[r²SCAN] Zr2IrCu [Fm-3m]: ΔHf = -0.6 eV atom⁻¹
[r²SCAN] Cu3Au2O6 [C2, no. 5]: bulk modulus = 98 GPa
[r²SCAN] LaMnRuGe2 [P4/nmm, no. 129]: atomic volume = 19 Å³ per atom
[r²SCAN+rVV10] CsZnAlAs2 [I-4m2]: atomic volume = 26 Å³ per atom
[r²SCAN] SrGdCrO4 [C2/m, no. 12]: ΔHf = -3.1 eV atom⁻¹
[GGA-PBE] VFe4Zn3C [P4/mmm, no. 123]: atomic volume = 12 Å³ per atom
[r²SCANh] LiTlO2 [Pmc21, no. 26]: calculated smallest valence-to-conduction band separation at the same k-point = 1.57 eV, D_calc = 7.59 g/cc
[r²SCAN+rVV10] perovskite BaHfS3: energy required to release solid S = 2.34 eV atom⁻¹, relative mass loss Δm/m0 for the first S removal step = 3.9 %
[GGA-PBE] Li3CoAl [P4mm]: ΔHf = -0.1 eV atom⁻¹
[GGA-PBE] Ba2Cu3O4Br2 [I4/mmm, no. 139]: D_calc = 4.86 g/cc, formation energy ΔEcp relative to the most competing phases = 1 meV per atom, cohesive energy (E_coh) = 4.13 eV atom⁻¹, D(EF) = 0.24 per eV per atom
[r²SCAN] HfTiB4 [Immm, no. 71]: atomic volume = 9 Å³ per atom
[HSE] LiCuSe [P4/nmm]: calculated smallest valence-to-conduction band separation at the same k-point = 1.76 eV, D_calc = 5.18 g/cc
[r²SCAN] LuPtSn [F-43m, no. 216]: atomic volume = 23 Å³ per atom
[r²SCAN+rVV10] AgVCl4 [Fdd2, no. 43]: D_calc = 3.82 g/cc, cohesive energy (E_coh) = 3.50 eV atom⁻¹
[HSE] KPt2S3 [R-3m, no. 166]: calculated bandgap energy = 2.1 eV
[the RPA on formation and cohesion (on PBEsol's orbitals)] SrHg2 [Imma, no. 74]: cohesive energy in the random-phase approximation = 1.25 eV atom⁻¹, E_f (RPA) = -0.54 eV atom⁻¹
[r²SCAN+U] La2Mn7O10 [P-1, no. 2]: atomic volume = 13 Å³ per atom
[r²SCAN+rVV10] Na2CuBe3P3 [P63/mmc, no. 194]: bulk modulus = 64 GPa
[r²SCAN+U] BeNiMnO4 [Pnma, no. 62]: modulus of rigidity (G) = 128 GPa, tensile modulus = 320 GPa
[GGA-PBEsol] SmCd2Ga2 [Imma, no. 74]: f → unoccupied band transition energy within Hubbard-I = 5.4 eV
[HSE] K2MnCrF6 [I4/mmm, no. 139]: calculated smallest valence-to-conduction band separation at the same k-point = 2.57 eV
[the learned potential PET-OMATPES, at its own relaxed structure and not DFT's] La3Ni2W2O12 [P1]: MLIP-relaxed volume = 12.75 Å³ per atom, formation energy ΔEf with structures relaxed and evaluated by a machine-learned interatomic potential = -2.662 eV atom⁻¹, machine-learned force field energy above the hull of competing phases at MLFF-optimised geometries = 83 meV per atom
[the RPA on formation and cohesion (on PBEsol's orbitals)] NaSnN [P63mc, no. 186]: cohesive energy in the random-phase approximation = 3.14 eV atom⁻¹
[r²SCAN] LiSc3Al3Si2 [P-62m]: D_calc = 3.02 g/cc, formation energy ΔEcp relative to the most competing phases = 39 meV per atom, cohesive energy (E_coh) = 4.32 eV atom⁻¹, D(EF) = 0.34 per eV per atom
[GGA-PBE] CsIn2VS4 [I-42m, no. 121]: atomic volume = 30 Å³ per atom
[r²SCAN] KCd3InO5 [R3m]: ΔHf = -1.4 eV atom⁻¹
[r²SCAN] Pd3Zn4 [Immm, no. 71]: ΔHf = -0.5 eV atom⁻¹
[r²SCAN+rVV10] KNaPb2Se3 [P-1, no. 2]: D_calc = 5.46 g/cc, cohesive energy (E_coh) = 3.24 eV atom⁻¹
[r²SCAN+rVV10] AuCl [Ibam, no. 72]: atomic volume = 24 Å³ per atom
[r²SCAN] BaZnBi2 [I4/mmm, no. 139]: D_calc = 7.95 g/cc, formation energy ΔEcp relative to the most competing phases = 1 meV per atom, cohesive energy (E_coh) = 2.63 eV atom⁻¹, D(EF) = 0.15 per eV per atom; vs measured: density = 7.98 g/cm³ (SrZnBi2 type, single crystal, X-ray density, X-ray diffraction)
[r²SCAN+rVV10] CuAlI4 [I-4, no. 82]: net magnetic moment μ = 0.0 Bohr magnetons per atom
[a test of r²SCAN+U's magnetic order (no splitting calculated)] Fe2GaO4 [Imma, no. 74]: HSE06 mean altermagnetic band splitting = 0.000 eV